First-principles data

Q: What does DFT-PBEsol give for MnHg3Se4 (P-43m) (spins alternating (110) planes)?
A: The maximum site-projected spin moment is 4.067 μ_B and the energy referenced to the solution from a ferromagnetic initial guess is -43.35 meV per Mn atom.

Q: What does vdW-DF2 give for MnPtO4 (C2/m)?
A: The maximum site-projected spin moment is 2.742 μ_B.

Task: estimate the DFT-r2SCAN result for tetragonal CoSnF6 (I4/m) (spins antiparallel between neighbouring (101) planes).
Answer: maximum site-projected spin moment 2.706 μ_B

Q: What does DFT-HSE06 give for monoclinic MoBr4 (C2/m) ([001] axis strained by +1.6%, remaining dimensions unchanged)?
A: The maximum site-projected spin moment is 0.963 μ_B.

Task: estimate the HISS result for CuFe2IO6 (R3) (remark: not the ground state).
Answer: maximum site-projected spin moment 4.256 μ_B

Q: What does HSEsol give for rhombohedral Sr2OsRhO6 (R-3)?
A: The maximum site-projected spin moment is 2.053 μ_B.

Task: estimate the DFT-r2SCAN result for rhombohedral FrCrS2 (R-3m) (AFM ↑↑↓↓).
Answer: maximum site-projected spin moment 2.825 μ_B and energy relative to the ferromagnetically initialized state 56.91 meV per Cr atom

Task: estimate the PBEsol+U result for monoclinic Li4Co7O16 (P21).
Answer: maximum site-projected spin moment 2.592 μ_B